Computed values

With LDA, we obtain for lime (CaO) a VRH shear modulus G of 87.05 GPa, a Hill-averaged Young's modulus of 213.3 GPa, a stiffness matrix element C11 of 261.6 GPa, a stiffness matrix element C12 of 63.24 GPa and a stiffness matrix element C44 of 79.78 GPa. Measurements on it find a shear modulus of 74 GPa (single crystal, 273 K), a Young's modulus of 200 GPa (ceramic), a C11 of 224 GPa (lime, single crystal, 298 K), a C12 of 62 GPa (200 K) and a C44 of 81 GPa (NaCl type, single crystal, 298 K). With MACE-MPA-0+D3(BJ) (machine-learned potential), we obtain for CaOBr in C2/m a VRH shear modulus G of 11.03 GPa, a Hill-averaged Young's modulus of 28.08 GPa and a ν (Hill average) of 0.273. Calculations on Sc2IrAg in P4/mmm with MACE-MPA-0 (machine-learned potential) yield a VRH shear modulus G of 40.30 GPa, a Hill-averaged Young's modulus of 107.5 GPa, a stiffness matrix element C11 of 182.7 GPa, a stiffness matrix element C12 of 59.96 GPa, a stiffness matrix element C13 of 85.84 GPa and a stiffness matrix element C33 of 139.8 GPa. With MACE-MPA-0 (machine-learned potential), we obtain for ordered BeMgS$_{0.5}$Te$_{1.5}$ in P$\bar{4}$m2 a VRH shear modulus G of 12.79 GPa, a Hill-averaged Young's modulus of 35.26 GPa, a stiffness matrix element C11 of 76.11 GPa, a stiffness matrix element C12 of 19.95 GPa, a stiffness matrix element C13 of 42.08 GPa and a stiffness matrix element C33 of 85.85 GPa. With r2SCAN, we obtain for GaB$_{2}$NAs$_{2}$ in P3m1 a VRH shear modulus G of 117.5 GPa, a Hill-averaged Young's modulus of 277.8 GPa, a stiffness matrix element C11 of 326.2 GPa, a stiffness matrix element C12 of 59.93 GPa and a stiffness matrix element C13 of 45.45 GPa. Calculations on BaPdTe$_{2}$O$_{6}$ in C2/c with MACE-MPA-0 (machine-learned potential) yield a VRH shear modulus G of 17.63 GPa, a Hill-averaged Young's modulus of 46.70 GPa, a ν (Hill average) of 0.325, a v$_{L}$ (polycrystal) of 3.596 km/s, a polycrystalline shear wave velocity of 1.833 km/s and an elastic Debye temperature θ$_{D}$ of 229.8 K. With PET-OMat-S (machine-learned potential), we obtain for SrCa$_{5}$Te$_{6}$ in C2/m a VRH shear modulus G of 22.52 GPa, a Hill-averaged Young's modulus of 55.64 GPa, a ν (Hill average) of 0.235, a v$_{L}$ (polycrystal) of 3.874 km/s, a polycrystalline shear wave velocity of 2.279 km/s and an elastic Debye temperature θ$_{D}$ of 233.0 K. Calculations on Ca$_{2}$IrAgC in P4/mmm with PET-OMat-S (machine-learned potential) yield a VRH shear modulus G of 38.61 GPa, a Hill-averaged Young's modulus of 98.77 GPa, a stiffness matrix element C11 of 121.8 GPa, a stiffness matrix element C12 of 14.21 GPa, a stiffness matrix element C13 of 28.68 GPa and a stiffness matrix element C33 of 377.9 GPa. With PBEsol, we obtain for TlAlPAs in P3m1 a VRH shear modulus G of 29.54 GPa, a Hill-averaged Young's modulus of 76.57 GPa, a stiffness matrix element C11 of 104.7 GPa, a stiffness matrix element C12 of 46.40 GPa, a stiffness matrix element C13 of 33.47 GPa and a stiffness matrix element C33 of 127.7 GPa. With SevenNet-0 (machine-learned potential), we obtain for CaIr2Al3 in P4/mmm (remark: doubtful: it relaxed to a cell whose proportions differ from the given one's by over 8%) a VRH shear modulus G of 27.81 GPa, a Hill-averaged Young's modulus of 77.51 GPa, a stiffness matrix element C11 of 142.3 GPa, a stiffness matrix element C12 of 129.8 GPa, a stiffness matrix element C13 of 95.44 GPa and a stiffness matrix element C33 of 168.3 GPa. Calculations on MgGa$_{2}$SiN$_{4}$ in I$\bar{4}$2m with PET-OMAD-S (machine-learned potential) yield a VRH shear modulus G of 92.08 GPa, a Hill-averaged Young's modulus of 235.8 GPa, a stiffness matrix element C11 of 273.2 GPa, a stiffness matrix element C12 of 124.3 GPa, a stiffness matrix element C13 of 150.8 GPa and a stiffness matrix element C33 of 215.3 GPa. Calculations on Ba$_{2}$TlNbO$_{6}$ in Fm$\bar{3}$m with PBEsol yield a VRH shear modulus G of 62.60 GPa, a Hill-averaged Young's modulus of 163.7 GPa, a stiffness matrix element C11 of 234.5 GPa, a stiffness matrix element C12 of 94.92 GPa and a stiffness matrix element C44 of 58.23 GPa. Calculations on K$_{2}$NaBi in F$\bar{4}$3m with PBEsol yield a VRH shear modulus G of 7.34 GPa, a Hill-averaged Young's modulus of 18.95 GPa, a stiffness matrix element C11 of 21.24 GPa, a stiffness matrix element C12 of 11.99 GPa, a stiffness matrix element C44 of 10.02 GPa and a ν (Hill average) of 0.290. With PET-MAD-S 1.6 (machine-learned potential), we obtain for Y$_{3}$CdAl$_{3}$Ge$_{2}$ in P$\bar{6}$2m a VRH shear modulus G of 35.00 GPa, a Hill-averaged Young's modulus of 90.92 GPa, a stiffness matrix element C11 of 108.4 GPa, a stiffness matrix element C12 of 57.55 GPa, a stiffness matrix element C13 of 52.73 GPa and a stiffness matrix element C33 of 137.2 GPa. Calculations on CaFe$_{3}$ZnAl in P2/m with PET-OMat-S (machine-learned potential) yield a VRH shear modulus G of 51.80 GPa, a Hill-averaged Young's modulus of 127.6 GPa, a ν (Hill average) of 0.232, a v$_{L}$ (polycrystal) of 5.327 km/s, a polycrystalline shear wave velocity of 3.147 km/s and an elastic Debye temperature θ$_{D}$ of 413.0 K. With r2SCAN, we obtain for NbAs in I4$_{1}$md a VRH shear modulus G of 96.82 GPa, a Hill-averaged Young's modulus of 244.6 GPa, a stiffness matrix element C11 of 292.5 GPa, a stiffness matrix element C12 of 142.1 GPa, a stiffness matrix element C13 of 114.7 GPa and a stiffness matrix element C33 of 236.7 GPa. With PBEsol, we obtain for B$_{2}$AsSb in R3m a VRH shear modulus G of 100.1 GPa, a Hill-averaged Young's modulus of 234.6 GPa, a stiffness matrix element C11 of 259.8 GPa, a stiffness matrix element C12 of 51.87 GPa and a stiffness matrix element C13 of 40.62 GPa. With PET-MAD-S 1.6 (machine-learned potential), we obtain for Hf$_{2}$InN in P6$_{3}$/mmc a VRH shear modulus G of 87.36 GPa, a Hill-averaged Young's modulus of 212.9 GPa, a stiffness matrix element C11 of 240.7 GPa, a stiffness matrix element C12 of 53.77 GPa, a stiffness matrix element C13 of 74.68 GPa and a stiffness matrix element C33 of 250.5 GPa. With PBEsol, we obtain for Hf$_{3}$TiCN$_{3}$ in Pmm2 a VRH shear modulus G of 180.7 GPa, a Hill-averaged Young's modulus of 443.9 GPa, a ν (Hill average) of 0.228, a v$_{L}$ (polycrystal) of 6.572 km/s, a polycrystalline shear wave velocity of 3.901 km/s and an elastic Debye temperature θ$_{D}$ of 575.9 K. With PBEsol, we obtain for BaMg$_{2}$P$_{2}$O$_{8}$ in P$\bar{3}$ a VRH shear modulus G of 23.95 GPa, a Hill-averaged Young's modulus of 64.72 GPa, a stiffness matrix element C11 of 110.7 GPa, a stiffness matrix element C12 of 57.63 GPa and a stiffness matrix element C13 of 53.58 GPa. With MACE-MPA-0 (machine-learned potential), we obtain for Y$_{2}$NiCuC in P4/mmm a VRH shear modulus G of 43.02 GPa, a Hill-averaged Young's modulus of 111.8 GPa, a stiffness matrix element C11 of 155.0 GPa, a stiffness matrix element C12 of 45.35 GPa, a stiffness matrix element C13 of 47.94 GPa and a stiffness matrix element C33 of 266.8 GPa. Calculations on LiYCl$_{4}$ in C2/m with rVV10 yield a VRH shear modulus G of 9.40 GPa, a Hill-averaged Young's modulus of 24.17 GPa and a ν (Hill average) of 0.285. With PBEsol, we obtain for NaAu$_{3}$ZrSe$_{4}$ in P$\bar{4}$3m a VRH shear modulus G of 12.13 GPa, a Hill-averaged Young's modulus of 33.42 GPa, a stiffness matrix element C11 of 71.69 GPa, a stiffness matrix element C12 of 32.78 GPa, a stiffness matrix element C44 of 8.75 GPa and a ν (Hill average) of 0.378. Calculations on Ca$_{6}$AlPbO$_{2}$ in Fm$\bar{3}$m with MACE-MPA-0 (machine-learned potential) yield a VRH shear modulus G of 34.75 GPa, a Hill-averaged Young's modulus of 84.77 GPa, a Γ-point frequency of the computational cell's topmost phonon branch of 281.1 cm⁻¹, an alloy formation enthalpy from the Pm$\bar{3}$m parent compounds Ca$_{3}$AlO and Ca$_{3}$PbO of 8.849 meV/atom, a ν (Hill average) of 0.220 and a v$_{L}$ (polycrystal) of 5.180 km/s.